DFT results

A Ga atom (neighbours O at 1.77, 1.80 and 1.83 Å; nearest metal Ga at 3.09 Å; 1.73 Å from the defect) at an O vacancy (charge +1; the missing O was bonded to 2 Ga and 1 Zn; nearest metals Ga at 1.7 Å, Ga at 1.7 Å, Zn at 2.1 Å, Zn at 3.6 Å and Zn at 3.8 Å) in amorphous Ga-Zn oxide (Ga:Zn = 2:1) was studied in HSE06 on r2SCAN geometries (remark: not checked against measurements; a learned potential made the glass; this method's Ga and In couplings were 30 to 70% too small in two measured radicals; the isotropic part lacks core polarization; this form is never the stable one in HSE06), where its isotropic hyperfine parameter for ⁶⁹Ga equals 334 MHz, its smallest-magnitude principal component of the ⁶⁹Ga HFC tensor equals 296 MHz, its gallium-69 principal hyperfine parameter A of intermediate magnitude equals 300 MHz and its largest-magnitude ⁶⁹Ga A-tensor principal component equals 406 MHz. Within r²SCAN, the metal with the most spin at an O vacancy (charge +1) in non-crystalline In–Ga–Zn oxide with [In]:[Ga]:[Zn] = 2:3:1 (remark: not checked against measurements; a learned potential made the glass; this method's Ga and In couplings were 30 to 70% too small in two measured radicals; the isotropic part lacks core polarization; such forms are almost never the stable ones; some sites may ionize in a larger cell) is found to have an A_iso(⁶⁹Ga), maximum over 18 sites where that is Ga of 2655 MHz and a scatter (1σ) of the isotropic ⁶⁹Ga hyperfine coupling over 18 sites where that is Ga of 616 MHz. Within HSE06 on r2SCAN geometries, a Ga atom (neighbours O at 1.84, 1.86, 1.91 and 1.94 Å; nearest metal Ga at 2.81 Å; 4.01 Å from the defect) at an O vacancy with two H 3.0 Å away (charge +1; as H2; the missing O was bonded to 1 Ga and 2 Zn; the metals nearest to the vacant site are Ga at 1.8 Å, Zn at 2.6 Å, Zn at 2.8 Å, In at 3.1 Å and Ga at 3.7 Å) in a-InGaZnO4 at a low density of 4.75 g/cm³ (remark: not checked against measurements; a learned potential made the glass; the structure isn't a minimum in HSE06; this method's Ga and In couplings were 30 to 70% too small in two measured radicals; the isotropic part lacks core polarization; this form is never the stable one in HSE06) is found to have an isotropic hyperfine parameter for ⁶⁹Ga of 33.4 MHz, a smallest-magnitude principal component of the ⁶⁹Ga HFC tensor of 32.1 MHz, a gallium-69 principal hyperfine parameter A of intermediate magnitude of 33.2 MHz and a largest-magnitude ⁶⁹Ga A-tensor principal component of 35.1 MHz.